Calculated properties

3C-SiC, substitutional Ta impurity at the C site, charge state +3, Ta relaxed off-center, resembling an interstitial–vacancy pair by hybrid DFT (HSE06) => length of each of the 3 shortest Ta–C contacts, counting neighbors of Ta and of its unrelaxed position 2.10 Å, Ta–C stretching force constant for the 3 nearest C atoms among the neighbors of Ta and of its initial site 12.3 eV/Å², length of each of the 3 shortest Ta–Si contacts, counting neighbors of Ta and of its unrelaxed position 2.33 Å, Ta–Si stretching force constant for the 3 nearest Si atoms among the neighbors of Ta and of its initial site 19.1 eV/Å², d(Ta–Si) for the 4th closest Si atom among the neighbours of Ta and of its initial site 3.15 Å, stretching constant k(Ta–Si) for the 4th nearest Si among atoms neighboring Ta or its starting site 0.1 eV/Å²